DFT results

Task: estimate the DFT (r2SCAN) result for amorphous indium tungsten oxide (In:W = 14:1 in atomic ratio) with interstitial hydrogen (in charge state -1, bonded as H–O(In)3 with O–In distances 2.12, 2.21, 2.34 Å, next O 1.63 Å from H) (remark: a learned potential made the glass; this method's wavenumbers just missed their lab check).
Answer: calculated harmonic O-H stretch frequency 2822 cm-1, interatomic distance of the O–H bond 1.011 angstrom and Bader atomic charge of H 0.62 e

Q: What does DFT (r2SCAN) give for interstitial hydrogen in amorphous indium hafnium zinc oxide (In:Hf:Zn = 3:1:2) (charge state +1, hydroxyl group, bonds O–In 2.12 Å, O–Zn 2.27 Å, O–Hf 2.33 Å, nearest H···O contact 1.58 Å) (remark: a learned potential made the glass; this method's wavenumbers just missed their lab check)?
A: The calculated harmonic O-H stretch frequency is 2814 cm-1, the interatomic distance of the O–H bond is 1.010 angstrom and the Bader atomic charge of H is 0.61 e.

Q: What does DFT (r2SCAN) give for interstitial hydrogen in amorphous indium magnesium zinc oxide (In:Mg:Zn = 3:1:2) (charge +1, hydroxyl O bonded to Mg at 2.06 Å and In at 2.20 and 2.29 Å, next O at 1.84 Å from H) (remark: a learned potential made the glass; this method's wavenumbers just missed their lab check)?
A: The calculated harmonic O-H stretch frequency is 3340 cm-1, the interatomic distance of the O–H bond is 0.984 angstrom and the Bader atomic charge of H is 0.62 e.

Task: estimate the DFT (r2SCAN) result for amorphous indium aluminum oxide (In:Al = 2:1 in atomic ratio) with interstitial hydrogen (q = +1, hydroxyl with O–Al = 1.98 Å and O–In = 2.12 Å, next O at 1.96 Å from H) (remark: a learned potential made the glass; this method's wavenumbers just missed their lab check).
Answer: calculated harmonic O-H stretch frequency 3562 cm-1, interatomic distance of the O–H bond 0.974 angstrom and Bader atomic charge of H 0.60 e